compound; system; theory; remark; Bader charge on the reacting Hf atom in the transition state [e]; Bader charge on the reacting Cl atom in the transition state [e]; Bader charge on the reacting Si atom in the transition state [e]; Bader charge on the reacting N atom in the transition state [e]
surface-chlorinated monoclinic HfO2(-111) (Cl coverage: 9.2 atoms/nm²); ligand transfer Cl* + Si(CH3)3(NMe2) → NMe2* + SiCl(CH3)3, which hands NMe2 to a top Hf atom (originally bonded to 4 O and 3 Cl), 1.31 nm² supercell; r2SCAN+rVV10; includes the strain of a crowded layer; 2.58; -0.70; 2.71; -1.20